Computed values

Q: What does a collision-limit estimate on ωB97M(2)//PBE0-D3(BJ) give for the gas-phase reaction [Zr(SiH3)4]2 → 2 Zr(SiH3)4 (remark: not checked against measurements; a species has a lower, rearranged form)?
A: The log10 of an upper bound on the high-pressure rate constant in s⁻¹ (200 °C) is -27.2, the log10 of an upper bound on the high-pressure rate constant in s⁻¹ (300 °C) is -18.3 and the log10 of an upper bound on the high-pressure rate constant in s⁻¹ (400 °C) is -12.0.

Task: estimate the result of a collision-limit estimate on PBE0-D3(BJ) for the gas-phase reaction Zn(acac)2(NH3) → Zn(acac)2 + NH3 (acac: acetylacetonato) (remark: not checked against measurements; at the collision or kT/h limit).
Answer: log10 of an upper bound on the high-pressure rate constant in s⁻¹ (300 °C) 13.1

Task: estimate the result of a collision-limit estimate on ωB97M-V//PBE0-D3(BJ) for the gas-phase reaction Re(CF3)(CO)5 → Re(CF3)(CO)4 + CO (remark: not checked against measurements).
Answer: log10 of an upper bound on the high-pressure rate constant in s⁻¹ (200 °C) -0.1, log10 of an upper bound on the high-pressure rate constant in s⁻¹ (300 °C) 3.1 and log10 of an upper bound on the high-pressure rate constant in s⁻¹ (400 °C) 5.3

Task: estimate the result of a collision-limit estimate on CCSD(T)//PBE0-D3(BJ) for the gas-phase reaction YCl3(py) → YCl3 + pyridine (py: pyridine) (remark: not checked against measurements).
Answer: log10 of an upper bound on the high-pressure rate constant in s⁻¹ (200 °C) 0.1

Q: What does a collision-limit estimate on ωB97M-V//PBE0-D3(BJ) give for the gas-phase reaction Ru(iPr-amd)2 → Ru(iPr-amd) + iPr-amd (iPr-amd: N,N'-diisopropylacetamidinato) (remark: not checked against measurements; a ground state's spin is unsure)?
A: The log10 of an upper bound on the high-pressure rate constant in s⁻¹ (200 °C) is -24.9.

Task: estimate the result of a collision-limit estimate on ωB97M(2)//PBE0-D3(BJ) for the gas-phase reaction LaCp2(tBu) → LaCp2 + tBu (remark: not checked against measurements).
Answer: log10 of an upper bound on the high-pressure rate constant in s⁻¹ (200 °C) -4.4, log10 of an upper bound on the high-pressure rate constant in s⁻¹ (300 °C) 0.0 and log10 of an upper bound on the high-pressure rate constant in s⁻¹ (400 °C) 3.1